Q: What does PBE give for rhombohedral NaAlO$_2$ (R3m) (at 4.5 GPa)?
A: The calculated direct gap E$_g$,dir is 3.649 eV.

Task: estimate the PBE result for cubic BaTiO$_3$ (under uniaxial strain of +2% in the [111] direction, other dimensions fixed).
Answer: calculated direct gap E$_g$,dir 1.778 eV
In experiments on unstrained BaTiO3 (Pm-3m), the band gap is 3.41 eV (thermal gap from high-temperature equilibrium conductivity (above 600 C), conductivity minimum vs PO2).

Q: What does B3PW91 give for orthorhombic AlNbTe$_4$ (I222)?
A: The calculated direct gap E$_g$,dir is 1.583 eV.

Task: estimate the PBE result for a sheet of Mg$_2$SnBr$_6$ (in-plane strain: -0.8%, biaxial).
Answer: calculated direct gap E$_g$,dir 3.273 eV

Task: estimate the GW (G0W0 from PBE) result for orthorhombic ordered Sn$_{0.5}$Ge$_{0.5}$O$_2$ (Pmn2$_1$).
Answer: calculated direct gap E$_g$,dir 2.064 eV

Q: What does LDA give for CaMgTi2O6 (Imm2)?
A: The calculated direct gap E$_g$,dir is 2.359 eV.

Task: estimate the HSE06 result for hexagonal ordered W$_{0.5}$Mo$_{0.5}$Te$_2$ (P$\bar{6}$m2) (+3% equibiaxial strain in (0001)).
Answer: calculated direct gap E$_g$,dir 1.153 eV

Q: What does PBE give for monoclinic YScIn$_2$N$_4$ (P2/m) (+1% [100] uniaxial strain)?
A: The calculated direct gap E$_g$,dir is 2.151 eV.